Crystal & Case & Theory & Remark & Result \\
\hline
reaction Al(CH3)3Cl* + ZrCpCl2* → Zr(CH3)CpCl2* + Al(CH3)2Cl* on Al-terminated D023-ZrAl3(110) & - & r2SCAN+rVV10//rev-vdW-DF2 & this method puts whole depositions too far uphill & ΔE$_r$ (each adsorbed species calculated separately) -0.29 eV \\
β-Si3N4(0001) with 6.0 NH2 and 6.0 NH per nm² & etch step (*N)2(*NH)SiF + HF(g) + HF(g) → (*N)(*NH)SiF2 + *NH + HF(g) (HF breaking the Si-N back bond (to *N), with a second HF as the proton's relay), 1.50 nm² cell & HSE06-D3(BJ)//r2SCAN+rVV10 & not checked against measurements & E$_{rxn}$, isolated reactants to isolated products 0.20 eV; minimum ΔE$_{rxn}$ over the sites sampled (separated reactants → separated products) -0.13 eV; ΔE$_{rxn}$ (separated reactants → adsorbed products, before desorption) -0.12 eV \\
reaction Me-amd* → CH3NC(CH3)NCH2* + H* on Ru(10-15) precovered with 17.7 Si per nm² & 1.35 nm² cell, Me-amd: N,N'-dimethylacetamidinate & rev-vdW-DF2 & not checked against measurements; the surface itself rearranges; the layer rearranges into a lower form than its reference; an adsorbed state may be short-lived; the layer is metastable & ΔE$_r$ (each adsorbed species calculated separately) -0.35 eV \\
*N$_2$H$_4$ → *NH$_2$NH + *H on (CH$_3$)$_3$CN*-precovered Mo(321), 3.0 (CH$_3$)$_3$CN* nm⁻² & simulation cell of 1.67 nm² in the surface plane & r2SCAN+rVV10//rev-vdW-DF2 & not checked against measurements; the layer rearranges into a lower form than its reference; the layer has a lower arrangement that the search missed; the search may have missed a lower arrangement of the layer & ΔE$_r$ (each adsorbed species calculated separately) -1.19 eV \\
reaction SiH$_3$Cl* → SiH$_3$* + Cl* on Si-terminated CoSi$_2$(111) precovered with 3.6 CO per nm² & simulation cell of 1.12 nm² in the surface plane & rev-vdW-DF2 & not checked against measurements & ΔE$_r$ (each adsorbed species calculated separately) -0.41 eV \\
a-HfAl$_2$O$_5$ & reaction Al-O + H2 → Al-H + H-O of one molecule with one Al-O bond, breaking one 1.8 Å bond, chosen for its low saddle-point energy, between an attacked Al with 4 O ligands and a leaving O linking 3 Al at 120° and 131° to the bond & r2SCAN+rVV10 & this method missed its lab check on reaction energies; a learned potential made the glass; other bonds change too; the search is unsure in glasses with a metal; includes a lasting rearrangement of the glass & energy of the product minus that of the free molecule plus the empty glass 0.64 eV \\
reaction Ir(Me-amd)(CO)* → Ir(Me-amd)* + CO* on Si-terminated IrSi(011) (axes b < a < c) precovered with 15.3 Si per nm² & 1.57 nm² cell, Me-amd: N,N'-dimethylacetamidinate & r2SCAN+rVV10//rev-vdW-DF2 & this method puts whole depositions too far uphill; the surface itself rearranges; the layer rearranges into a higher form than its reference, and a lower one may exist; the layer is metastable & ΔE$_r$ (each adsorbed species calculated separately) -0.28 eV \\
reaction SiCl* → Cl* + Si* on Ru/Si-terminated CsCl-type RuSi(110) precovered with 6.2 P per nm² & simulation cell of 0.97 nm² in the surface plane & rev-vdW-DF2 & not checked against measurements; the surface itself rearranges & ΔE$_r$ (each adsorbed species calculated separately) 0.67 eV \\
a-Hf$_2$Si$_2$O$_5$N$_2$ & reaction Hf-N + HCl → Hf-Cl + H-N of one molecule with one Hf-N bond, lowest of all such bonds tested & PBE0-D3(BJ) on r2SCAN+rVV10 geometries & the same calculation in r2SCAN+rVV10 missed its lab check on reaction energies; a learned potential made the glass; the search is unsure in glasses with a metal; the attacked bond doesn't fully break & energy of the product minus that of the free molecule plus the empty glass -1.64 eV \\
(2×1) Si(100) with one fluorine atom chemisorbed on each atom of the surface dimers & etch step (*Si)2CF2 → the surface without it + CF2(g) (CF2 leaving; once the site has reacted with 1 F2; C in place of the reacting Si atom), periodic slab with a lateral area of 1.18 nm² & r2SCAN+rVV10 & this method missed its lab check on desorption & rxn energy (to sep. products) 3.57 eV \\
reaction Ta((CH3)3CN)(N(CH3)2)2(NH2)* + H* → Ta((CH3)3CN)(N(CH3)2)(NH2)* + HN(CH3)2* on N-terminated ε-TaN(10-11) & - & optB88-vdW//rev-vdW-DF2 & this method puts whole depositions too far uphill & ΔE$_r$ (each adsorbed species calculated separately) -0.01 eV \\
splitting of adsorbed CO into carbon and oxygen adatoms on the (211) surface of rhodium precovered with 9.4 CO per square nanometer & simulation cell of 1.07 nm² in the surface plane & optB88-vdW//rev-vdW-DF2 & not checked against measurements & ΔE$_r$ (each adsorbed species calculated separately) 1.16 eV \\
otherwise hydrogen-covered germanium (110) surface & reaction SnCl3* + H* → SnCl2* + HCl(g) (elimination from an adsorbed fragment; the group's Cl leaves with the other site's H) at two bonded surface atoms (Ge-SnCl3 and Ge-H), 1.36 nm² slab cell & r2SCAN+rVV10 & not checked against measurements & reaction energy to the separated products at the best site found 1.14 eV \\
a-As$_2$Se$_3$ & reaction As-Se + HCl → As-Cl + H-Se of one molecule with one As-Se bond, at one 2.4 Å bond picked as typical, with the attacked As bonded to 3 Se, and the leaving Se to 1 Se and 1 As at an angle of 97° to the bond & PBE0-D3(BJ) on r2SCAN+rVV10 geometries & the same calculation in r2SCAN+rVV10 missed its lab check on reaction energies; a learned potential made the glass; includes a lasting rearrangement of the glass & energy of the product minus that of the free molecule plus the empty glass 0.15 eV \\
surface reaction NH$_3$(ads) + O(ads) → NH$_2$(ads) + OH(ads) on Ir(100) & - & optB88-vdW//rev-vdW-DF2 & not checked against measurements & ΔE$_r$ (each adsorbed species calculated separately) -0.34 eV \\
MgF$_2$(110) & ligand transfer F* + Al(CH3)3 → CH3* + AlF(CH3)2, which hands CH3 to a top Mg atom (originally bonded to 5 F; already with 1 CH3 in place of as many F), lateral cell area of 1.58 nm² & r2SCAN+rVV10 & not checked against measurements; a state may be metastable & reaction energy with the surface in its lowest-energy configuration found, separated reactants to separated products 1.47 eV \\
the reaction CH3CH2CH2* → CH3CH2CH* + H* on Mo/Si-terminated tetragonal MoSi2(110) & - & rev-vdW-DF2 & not checked against measurements & ΔE$_r$ (each adsorbed species calculated separately) -0.08 eV \\
elementary step Si$_3$H$_8$* → SiH$_3$SiH$_2$SiH$_2$* + H* on tetragonal WSi$_2$(112) (Si termination) with N(CH$_3$)$_2$ pre-adsorbed at 4.0 per nm² & simulation cell of 1.24 nm² in the surface plane & RPBE//rev-vdW-DF2 & not checked against measurements & ΔE$_r$ (each adsorbed species calculated separately) 0.02 eV \\
reaction Ti(CH3CH(CH3)O)2* → Ti(CH3CH(CH2)O)(CH3CH(CH3)O)* + H* on Si/Ti-terminated Ti5Si3(0001) & - & rev-vdW-DF2 & this method puts whole depositions too far uphill; the program warned about an electronic state & ΔE$_r$ (each adsorbed species calculated separately) -1.59 eV \\
the reaction CuCl* + H* → Cu* + HCl* on Al/Cu-terminated η2-CuAl(001) (axes b < c < a) & - & rev-vdW-DF2 & this method puts whole depositions too far uphill & ΔE$_r$ (each adsorbed species calculated separately) 1.87 eV \\
elementary step CHCCHCHCHO* + * → CHCCHCHCO* + H* on Pt(111) & - & optB88-vdW//rev-vdW-DF2 & not checked against measurements & ΔE$_r$ (each adsorbed species calculated separately) -0.62 eV \\
a-Si$_2$N$_2$O & reaction Si-N + H2S → Si-SH + H-N of one molecule with one Si-N bond, one site selected as typical, initial bond length 1.69 Å, attacked Si linked to 3 N and 1 O, leaving-group N to 3 Si at 121° and 139° to the bond being broken & r2SCAN on r2SCAN+rVV10 geometries & the same calculation in r2SCAN+rVV10 missed its lab check on reaction energies; a learned potential made the glass; other bonds change too; the attacked bond doesn't fully break & energy of the product minus that of the free molecule plus the empty glass 2.37 eV \\
pristine (001) facet of anatase TiO$_2$ & etch step COF2(g) → COF (on 1 O and 1 Ti) + F (on 1 Ti) (COF2 breaking its C-F bond), lateral cell area of 1.28 nm² & ωB97M-V//r2SCAN+rVV10 & not checked against measurements; the surface is metastable, as it has a lower form & product energy with respect to the separated reactants -2.98 eV \\
SiICH$_2$CHCH$_2$_ad → CH$_2$CHCH$_2$_ad + SiI_ad on NiSi(010) (Ni/Si-term., b < a < c) & - & rev-vdW-DF2 & not checked against measurements & ΔE$_r$ (each adsorbed species calculated separately) 0.03 eV \\